When Zr₃SeTe₅ (#156) is calculated with HISS, the DOS near E_F (about ±0.4 eV) is 0.119 states/eV per atom.
We ran DFT-r2SCAN on a neutral indium-site vacancy (site 2 of 2) in Al₂In₃As₅ (#12) (supercell size: 30 atoms) and found that its DOS near E_F (about ±0.4 eV) is 0.475 states/eV per atom.
When Pd substituting for Y (8-fold site) in Y5Si3 (P63/mcm) (5% Pd) is calculated with r2SCAN+SOC, the DOS near E_F (about ±0.4 eV) is 0.542 states/eV per atom.
When In₅N₃P₂ (#160) is calculated with DFT-PBEsol (remark: doubtful: it relaxed to a cell whose proportions differ from the given one's by over 8%), the DOS near E_F (about ±0.4 eV) is 0.090 states/eV per atom.